| crystal | space group | system | theory | remark | decrease in the lattice contribution to the thermal conductivity at 300 K [%] | additional thermal resistivity at 300 K [m K/kW] |
|---|---|---|---|---|---|---|
| α-Al2O3 | R-3c | Sb on Al's site, charge -2, Sb relaxed off the site, no free-carrier scattering, 1e20 defects/cm³, averaged over directions | HSE06 (partly with r2SCAN force constants) + T-matrix and Boltzmann transport | the same calculation in r2SCAN missed its lab check on dopants that give free carriers; the defect's scattering is probably a little low; may not be converged in the phonon mesh; the change in the bonds probably reaches beyond the atoms calculated | 40 | 18 |